DFT results

At the r2SCAN level, niobium subnitride in P3̄m1 (spin-orbit: if heavy) shows a ρph(300 K) along the best-conducting direction (r2SCAN, SOC-corrected where applicable) of 14.88 μΩ·cm, a maximum-to-minimum directional resistivity ratio from r2SCAN with any spin-orbit coupling correction of 1.29, a Ziman resistivity ρe-ph at T = 77 K (r²SCAN plus SOC correction, if any) of 1.89 μΩ·cm, a temperature coefficient of the phonon-limited resistivity at 300 K (r2SCAN, with any spin-orbit correction) of 0.410 % per K, a Drude relaxation time at 300 K (r2SCAN, with any spin-orbit correction) of 8.0 fs and a r2SCAN plasma energy including any spin-orbit correction of 5.90 eV.
At the r2SCAN level, Ti7B10N2 in R-3m shows a ρph(300 K) along the best-conducting direction (r2SCAN, SOC-corrected where applicable) of 18.89 μΩ·cm.
At the r2SCAN level, ZnNiY₂ in Fm3̄m (spin-orbit: if heavy) shows a ρph(300 K) along the best-conducting direction (r2SCAN, SOC-corrected where applicable) of 29.98 μΩ·cm, a maximum-to-minimum directional resistivity ratio from r2SCAN with any spin-orbit coupling correction of 1.00, a Ziman resistivity ρe-ph at T = 77 K (r²SCAN plus SOC correction, if any) of 6.27 μΩ·cm, a temperature coefficient of the phonon-limited resistivity at 300 K (r2SCAN, with any spin-orbit correction) of 0.344 % per K, a Drude relaxation time at 300 K (r2SCAN, with any spin-orbit correction) of 9.3 fs and a r2SCAN plasma energy including any spin-orbit correction of 4.18 eV.
According to r2SCAN, Al₂Zr₅SiN in C2/m (spin-orbit: if heavy) has a ρph(300 K) along the best-conducting direction (r2SCAN, SOC-corrected where applicable) of 95.66 μΩ·cm, a maximum-to-minimum directional resistivity ratio from r2SCAN with any spin-orbit coupling correction of 2.29, a Ziman resistivity ρe-ph at T = 77 K (r²SCAN plus SOC correction, if any) of 25.84 μΩ·cm, a temperature coefficient of the phonon-limited resistivity at 300 K (r2SCAN, with any spin-orbit correction) of 0.362 % per K, a Drude relaxation time at 300 K (r2SCAN, with any spin-orbit correction) of 6.1 fs and a r2SCAN plasma energy including any spin-orbit correction of 2.32 eV.
At the r2SCAN level, Cr₅C₄N in Amm2 (spin-orbit: if heavy) shows a ρph(300 K) along the best-conducting direction (r2SCAN, SOC-corrected where applicable) of 7.06 μΩ·cm, a maximum-to-minimum directional resistivity ratio from r2SCAN with any spin-orbit coupling correction of 1.48, a Ziman resistivity ρe-ph at T = 77 K (r²SCAN plus SOC correction, if any) of 0.18 μΩ·cm, a temperature coefficient of the phonon-limited resistivity at 300 K (r2SCAN, with any spin-orbit correction) of 0.564 % per K, a Drude relaxation time at 300 K (r2SCAN, with any spin-orbit correction) of 58.4 fs and a r2SCAN plasma energy including any spin-orbit correction of 3.11 eV.
According to r2SCAN, Mo₅SiP₄ in P6̄m2 (spin-orbit: if heavy) has a ρph(300 K) along the best-conducting direction (r2SCAN, SOC-corrected where applicable) of 12.70 μΩ·cm, a maximum-to-minimum directional resistivity ratio from r2SCAN with any spin-orbit coupling correction of 1.43, a Ziman resistivity ρe-ph at T = 77 K (r²SCAN plus SOC correction, if any) of 1.44 μΩ·cm, a temperature coefficient of the phonon-limited resistivity at 300 K (r2SCAN, with any spin-orbit correction) of 0.409 % per K, a Drude relaxation time at 300 K (r2SCAN, with any spin-orbit correction) of 12.7 fs and a r2SCAN plasma energy including any spin-orbit correction of 4.93 eV.
According to r2SCAN, Ti₉Ge₅Si₂ in I4̄2m (spin-orbit: if heavy) has a ρph(300 K) along the best-conducting direction (r2SCAN, SOC-corrected where applicable) of 30.04 μΩ·cm, a maximum-to-minimum directional resistivity ratio from r2SCAN with any spin-orbit coupling correction of 4.54, a Ziman resistivity ρe-ph at T = 77 K (r²SCAN plus SOC correction, if any) of 7.32 μΩ·cm, a temperature coefficient of the phonon-limited resistivity at 300 K (r2SCAN, with any spin-orbit correction) of 0.384 % per K, a Drude relaxation time at 300 K (r2SCAN, with any spin-orbit correction) of 20.4 fs and a r2SCAN plasma energy including any spin-orbit correction of 1.96 eV.
According to r2SCAN, CdPd₄Si₃ in Pmn2₁ (spin-orbit: if heavy) has a ρph(300 K) along the best-conducting direction (r2SCAN, SOC-corrected where applicable) of 33.41 μΩ·cm, a maximum-to-minimum directional resistivity ratio from r2SCAN with any spin-orbit coupling correction of 1.31, a Ziman resistivity ρe-ph at T = 77 K (r²SCAN plus SOC correction, if any) of 7.61 μΩ·cm, a temperature coefficient of the phonon-limited resistivity at 300 K (r2SCAN, with any spin-orbit correction) of 0.350 % per K, a Drude relaxation time at 300 K (r2SCAN, with any spin-orbit correction) of 8.0 fs and a r2SCAN plasma energy including any spin-orbit correction of 4.07 eV.